An iron interstitial defect (Fe_i) in α-Al2O3 (spin-polarized, total moment 1 μB at charge state +3 and 0 μB at charge state +2) was studied in HSE (remark: the spin is unsure; such barriers missed their lab check, and real ones can be far lower), where its classical hole capture barrier at charge +2 from the configuration coordinate diagram equals 0.15 eV and its Marcus barrier for hole capture in charge state +2 equals 0.14 eV.

A complex of substitutional magnesium on the gallium site and a missing gallium atom (Mg_Ga–v_Ga) in wurtzite GaN (spin-polarized, total moment 1 μB at charge state +1 and 0 μB at charge state 0) was studied in r²SCAN (remark: the spin is unsure; such barriers missed their lab check, and real ones can be far lower), where its classical electron trapping barrier from configuration-coordinate potential energy curves, defect charge +1 before capture equals 0.71 eV, its activation barrier for capture of an electron at charge +1, Marcus model equals 0.99 eV and its Marcus barrier for hole capture in charge state 0 equals 0.01 eV.

Vanadium (V, which isn't a vacancy) on Ti's site in rutile TiO2 (P42/mnm) (net spin 1 μB at charge 0 and 2 μB at charge -1) was studied in HSE (remark: depends on the cell's size; the host also self-traps holes; such barriers missed their lab check, and real ones can be far lower), where its classical hole capture barrier at charge -1 from the configuration coordinate diagram equals 0.72 eV and its Marcus barrier for hole capture in charge state -1 equals 0.25 eV.

Within DD-r²SCAN, interstitial C in 3C-SiC (F-43m) (net spin 1 μB at charge +1 and 2 μB at charge 0) (remark: a lower electronic state was found; the spin is unsure; from an extrapolated curve; such barriers missed their lab check, and real ones can be far lower) is found to have a classical electron trapping barrier from configuration-coordinate potential energy curves, defect charge +1 before capture of 0.04 eV and a classical hole capture barrier at charge 0 from the configuration coordinate diagram of 0.79 eV.